W (#229), ordered alloy with osmium at a site fraction x = 1/16 on the tungsten sublattice, uncharged W15Os ordered cell, symmetry Pm-3m, pulled along [100] under uniaxial stress
functional: r²SCAN
distance between the W-W neighbours that the load stretches most (at 0% tensile strain): 3.168 Å
distance between the W-W neighbours that the load stretches most (at 1% tensile strain): 3.200 Å
distance between the W-W neighbours that the load stretches most (at 2.5% tensile strain): 3.249 Å
distance between the W-W neighbours that the load stretches most (at 5% tensile strain): 3.330 Å
distance between the W-W neighbours that the load stretches most (at 7.5% tensile strain): 3.414 Å
distance between the W-W neighbours that the load stretches most (at 10% tensile strain): 3.503 Å